DFT results

LAK on r2SCAN geometries run on a-GaZnO (Ga:Zn = 5:1), O atom (bonded to 3 Ga; 3.98 Å from the defect) at interstitial H (charge +1; as a hydroxyl; nearest metals Ga at 2.3 Å, Ga at 2.4 Å, Zn at 2.4 Å, Ga at 2.7 Å and Ga at 2.8 Å) (remark: such values missed their lab check; a learned potential made the glass) finished: NQCC C_Q for ¹⁷O = 5.21 MHz
LAK on r2SCAN geometries run on low-density a-InGaZnO4 (ρ = 5.53 g/cm³), O atom (bonded to 2 In and 1 Ga at 1.83 to 2.11 Å), pristine, quenched model 2 (remark: such values missed their lab check; a learned potential made the glass) finished: NQCC C_Q for ¹⁷O = 5.00 MHz
r2SCAN meta-GGA run on amorphous In-Ga-Zn oxide (In:Ga:Zn = 1:1:4), O atom (bonded to 1 In and 3 Zn; 2.93 Å from the defect) at an O vacancy (charge 0; the missing O was bonded to 2 In and 2 Zn; nearest metals In at 1.8 Å, In at 2.2 Å, Zn at 2.4 Å, Zn at 3.0 Å and Zn at 3.4 Å) (remark: such values missed their lab check; a learned potential made the glass; it may ionize in a larger cell) finished: NQCC C_Q for ¹⁷O = 2.11 MHz, EFG asymmetry parameter η = 0.25
HSE06 on r2SCAN geometries run on amorphous In-Ga-Zn-O (In:Ga:Zn = 4:2:3), O atom (bonded to 2 In and 2 Zn; 2.67 Å from the defect) at an O vacancy holding one H (charge -1; as H on metal; the missing O was bonded to 2 In and 2 Zn; nearest metals In at 2.1 Å, Zn at 2.2 Å, Zn at 2.3 Å, In at 2.4 Å and In at 2.8 Å) (remark: such values missed their lab check; a learned potential made the glass; it may ionize in a larger cell; metals trap two of the electrons, and in HSE06 such forms are almost never as stable as charge +1) finished: NQCC C_Q for ¹⁷O = 3.01 MHz
LAK on r2SCAN geometries run on a-InGaO (In:Ga = 3:1), O atom (bonded to 2 In and 1 Ga; 2.86 Å from the defect) at an O vacancy (charge +2; the missing O was bonded to 1 In and 2 Ga; nearest metals Ga at 2.1 Å, In at 2.3 Å, Ga at 2.8 Å, In at 3.4 Å and Ga at 3.4 Å) (remark: such values missed their lab check; a learned potential made the glass; includes a lasting rearrangement of the glass) finished: NQCC C_Q for ¹⁷O = 5.85 MHz
HSE06 on r2SCAN geometries run on amorphous In-Ga-Zn-O (In:Ga:Zn = 3:1:1), O atom (bonded to 2 In, 1 Ga and 1 Zn; 3.78 Å from the defect) at interstitial H (charge +1; as a hydroxyl; nearest metals Zn at 2.4 Å, In at 2.6 Å, Ga at 2.7 Å, In at 3.1 Å and In at 3.1 Å) (remark: such values missed their lab check; a learned potential made the glass; the sign means little, as η is near 1) finished: NQCC C_Q for ¹⁷O = 2.39 MHz
LAK on r2SCAN geometries run on amorphous In-Ga-Zn-O (In:Ga:Zn = 5:1:3), O atom (bonded to 1 In, 1 Ga and 2 Zn at 1.88 to 2.48 Å), pristine, quenched model 4 (remark: such values missed their lab check; a learned potential made the glass) finished: NQCC C_Q for ¹⁷O = -1.34 MHz
r2SCAN with semicore states run on am-In2O3, O atom (bonded to 4 In at 2.10 to 2.32 Å) (the lower in coupling of 2 such), pristine, quenched model 3 (remark: such values missed their lab check; a learned potential made the glass) finished: NQCC C_Q for ¹⁷O = -2.48 MHz
HSE06 on r2SCAN geometries run on amorphous In-Ga-Zn-O (In:Ga:Zn = 4:1:1), O atom (bonded to 3 In and 1 Ga; 2.88 Å from the defect) at interstitial H (charge -1; as H on metal; nearest metals In at 1.8 Å, In at 2.0 Å, In at 2.9 Å, In at 3.0 Å and Ga at 3.0 Å) (remark: such values missed their lab check; a learned potential made the glass; usually not the lowest form at this charge) finished: NQCC C_Q for ¹⁷O = 2.80 MHz
r2SCAN meta-GGA run on a-InGaO (In:Ga = 2:1), O atom (bonded to 3 Ga; 3.63 Å from the defect) at an O vacancy (charge +2; the missing O was bonded to 3 In and 1 Ga; nearest metals Ga at 2.1 Å, In at 2.4 Å, In at 2.6 Å, Ga at 3.2 Å and In at 3.3 Å) (remark: such values missed their lab check; a learned potential made the glass) finished: NQCC C_Q for ¹⁷O = 6.05 MHz, EFG asymmetry parameter η = 0.60
LAK on r2SCAN geometries run on amorphous In-Ga-Zn-O (In:Ga:Zn = 1:3:2), O atom (bonded to 2 Ga and 1 Zn; 2.57 Å from the defect) at an O vacancy (charge 0; the missing O was bonded to 3 Ga; nearest metals Ga at 1.4 Å, Ga at 1.7 Å, Ga at 2.1 Å, Ga at 3.5 Å and Ga at 3.5 Å) (remark: such values missed their lab check; a learned potential made the glass) finished: NQCC C_Q for ¹⁷O = 5.82 MHz
LAK on r2SCAN geometries run on amorphous In-Ga-Zn-O (In:Ga:Zn = 1:3:6), O atom (of a hydroxyl; neighbours Zn at 2.04 Å (which has 5 O), Zn at 2.05 Å (4 O), Ga at 2.11 Å (5 O); H at 0.974 Å; 0.97 Å from the defect) at interstitial H (charge -1; as a hydroxyl; nearest metals Zn at 2.5 Å, Zn at 2.6 Å, Zn at 2.7 Å, Ga at 2.8 Å and Ga at 2.8 Å) (remark: such values missed their lab check; a learned potential made the glass; metals trap two of the electrons, and in HSE06 such forms are almost never as stable as charge +1) finished: NQCC C_Q for ¹⁷O = -6.17 MHz, EFG asymmetry parameter η = 0.38